First-principles data

With transition-state theory on r2SCAN+rVV10, we obtain for (cyclopentadienyl)tris(dimethylamido)hafnium adsorbed on a full inhibitor layer of pyrrole (bound by pyrrole → C4H4N* + ½ H2; 4.7 per nm²), less one molecule per cell, on clean (110) surface of tungsten (10 Pa gas pressure, 1.48 nm² cell) (remark: not checked against measurements; with estimated vibrations) a common logarithm of the fraction of sites occupied by the intact molecule at equilibrium at 250 °C, disregarding reactions of -4.7.

With transition-state theory on r2SCAN+rVV10, we obtain for H2 adsorbed on amorphous Al2O3 with 7.2 OH per nm², carrying the product of O-H* + WF6 → O-WF5* + HF (1.11 nm² cell, gas at 10 Pa) (remark: not checked against measurements; one patch of a glass that a learned potential made; the precursor's own reaction is doubtful; the slab has a lower form) a common logarithm of the fraction of sites occupied by the intact molecule at equilibrium at 250 °C, disregarding reactions of -8.0.

Calculations on dimethylbis(methylcyclopentadienyl)hafnium adsorbed on a full inhibitor layer of acetic acid (bound by AcOH + NH2* → C2H3O2* + NH3; 4.3 per nm²), less one molecule per cell, on a-Si3N4 with 4.3 NH2/nm² and 4.3 NH/nm² (10 Pa gas pressure, 1.16 nm² cell) with transition-state theory on rev-vdW-DF2//r2SCAN+rVV10 (remark: not checked against measurements; crowded by its periodic images; one patch of a glass that a learned potential made; the slab has a lower form; with estimated vibrations) yield a common logarithm of the fraction of sites occupied by the intact molecule at equilibrium at 250 °C, disregarding reactions of -7.2.

Calculations on butyltrihydroxysilane adsorbed on non-crystalline SiO2 with 4.1 surface OH groups per square nanometer (10 Pa gas pressure, 1.45 nm² cell) with transition-state theory on HSE06-D3(BJ)//r2SCAN+rVV10 (remark: not checked against measurements; one patch of a glass that a learned potential made; the slab has a lower form) yield a common logarithm of the fraction of sites occupied by the intact molecule at equilibrium at 250 °C, disregarding reactions of -2.7.

Calculations on bis(ethylbenzene)molybdenum adsorbed on a full inhibitor layer of acetic acid (bound by AcOH → C2H3O* + O* + ½ H2; 3.9 per nm²), less one molecule per cell, on clean (110) surface of molybdenum (10 Pa gas pressure, 1.54 nm² cell) with transition-state theory on rev-vdW-DF2//r2SCAN+rVV10 (remark: not checked against measurements; the adsorbed precursor is ionized, so this holds only at about one per cell; with estimated vibrations) yield a common logarithm of the fraction of sites occupied by the intact molecule at equilibrium at 250 °C, disregarding reactions of -1.1.

With transition-state theory on optB88-vdW//r2SCAN+rVV10, we obtain for bis(ethylcyclopentadienyl)ruthenium adsorbed on a full inhibitor layer of hexafluoroacetylacetone (enol) (bound by Hhfac → C5HO2F6* + ½ H2; 2.5 per nm²), less one molecule per cell, on bare Ru(0001) (1.57 nm² cell, gas at 10 Pa) (remark: not checked against measurements; with estimated vibrations) a common logarithm of the fraction of sites occupied by the intact molecule at equilibrium at 250 °C, disregarding reactions of -0.1.

With transition-state theory on r2SCAN+rVV10, we obtain for (tert-butyl)phosphine adsorbed on Si(100)-(2×1), with one Cl on each dimer atom (1.18 nm² cell, gas at 10 Pa) (remark: not checked against measurements) a common logarithm of the fraction of sites occupied by the intact molecule at equilibrium at 250 °C, disregarding reactions of -9.8.

Calculations on HfCl4 adsorbed on a full inhibitor layer of 1-hexyne (bound by BuCCH → C6H9* + ½ H2; 6.1 per nm²) on clean (111) surface of copper (10 Pa gas pressure, 1.48 nm² cell) with transition-state theory on r2SCAN+rVV10 (remark: not checked against measurements; with estimated vibrations) yield a common logarithm of the fraction of sites occupied by the intact molecule at equilibrium at 250 °C, disregarding reactions of -10.5.